pyrochlore Lu₂Sn₂O₇ by r²SCANh => E_f -2.80 eV/atom
layered LiCrO₂ (R-3m, rhombohedral) by r²SCAN => E_f -2.43 eV/atom
Th2AgAl3 (P6/mmm) by r²SCAN => E_f -0.40 eV/atom
Zr₃O₄ (I-43d, cubic) by PBE => E_f -2.51 eV/atom
LuB₃O₆ (R3, rhombohedral) by PBE => E_f -2.59 eV/atom
Na₃Cd₂Bi₃ (Cmcm, orthorhombic) by LDA => E_f -0.23 eV/atom
Ba13Pd2Bi2 (Immm) by PBE => E_f -0.36 eV/atom
TaON (Pca2₁, orthorhombic) by HSE06 => E_f -1.97 eV/atom
CeCoAl₆ (P4/mmm, tetragonal) by r²SCAN => E_f -0.35 eV/atom
Li4H(NH2)3 (P1) by HSE06 => E_f -0.51 eV/atom
Rb₂LiAlF₆ (R-3m, rhombohedral) by r²SCAN+rVV10 => E_f -3.52 eV/atom
TmMn6Ga2Sn4 (P6/mmm) by r²SCAN => E_f -0.23 eV/atom
LiMnFeO4 (Pmn21) by r²SCAN+U => E_f -1.90 eV/atom
Cs2CdSn (Cmcm), no spin by r²SCAN => E_f -0.30 eV/atom
La3CoSb4Te2 (P21/m) by r²SCAN => E_f -1.18 eV/atom
BaSn (Cmcm, orthorhombic) by PBE => E_f -0.72 eV/atom
LiMnCl₃ (R3c, rhombohedral) by r²SCAN+U => E_f -1.79 eV/atom
Tl₂CuMnFeS₄ (P4₂22, tetragonal) by r²SCAN+rVV10 => E_f -0.63 eV/atom
UO₂(OH) (Cm, monoclinic) by r²SCAN+rVV10 => E_f -2.66 eV/atom
LiYScCu₂ (P4₂/mnm, tetragonal), no spin by r²SCAN => E_f -0.11 eV/atom
CoOF (P4₂/m, tetragonal) by r²SCAN+U => E_f -1.61 eV/atom
Cs2Li2Pb5 (Amm2) by r²SCAN => E_f -0.19 eV/atom
Li₂ZrF₆ (R-3, rhombohedral) by HSE06+D3 => E_f -3.47 eV/atom
Li₅Mn₄O₁₀ (P1, triclinic) by r²SCAN+U => E_f -2.11 eV/atom